Computed values

Within MS-PBEl, Zn<sub>Pt</sub> in A15 Mo<sub>3</sub>Pt (Pm-3n) (1 in every 8 substituted) is found to have a density of states within about 0.4 eV of the Fermi energy of 0.929 states/eV per atom. A neutral Al vacancy (next to 5 Ni and 3 Ru) in RuNi2Al3 (P-3m1) (36-atom cell) was studied in DFT-PBEsol, where its density of states within about 0.4 eV of the Fermi energy equals 0.493 states/eV per atom.